CdPdSm in #189 / r2SCAN / formation energy -0.73 eV atom⁻¹
SnCrCu₂S₄ in #121 / r2SCAN / formation energy -0.48 eV atom⁻¹
MgBa₂F₆ in #225 / HSE06 / formation energy -3.84 eV atom⁻¹
manganous oxide (MnO) in #160 / r²SCAN+U / formation energy -1.88 eV atom⁻¹; vs measured: MnO (manganosite, Fm-3m): formation enthalpy = -92 kcal/mol (298 K)
Be6CN3 in R-3 / r2SCAN / formation energy -0.70 eV atom⁻¹
RbAlSiO4 in P63 / PBE / formation energy -2.76 eV atom⁻¹
BiTlCs₂Br₆ in #225 / r2SCAN / formation energy -1.38 eV atom⁻¹
NbTi₂Si₆ in #70 / r2SCAN / formation energy -0.53 eV atom⁻¹
Sn₅Ni₂Na₅As₆ in #156 / PBEsol / formation energy -0.29 eV atom⁻¹
Li₅CN₃ in #187 / r2SCAN / formation energy -0.58 eV atom⁻¹
MnBaSbF in #129 / r2SCAN / formation energy -2.09 eV atom⁻¹
LiMgCr2O7 in P1 / r²SCAN+U / formation energy -2.05 eV atom⁻¹
Mn₃S₁₄ in #2 / PBE / formation energy -0.28 eV atom⁻¹
PbGe7Te8 in R3m / r²SCAN+rVV10 / formation energy -0.08 eV atom⁻¹
Bi2I3Cl3 in C2 / LDA / formation energy -0.77 eV atom⁻¹
LaCoSi2 in Cmcm / r2SCAN / formation energy -0.68 eV atom⁻¹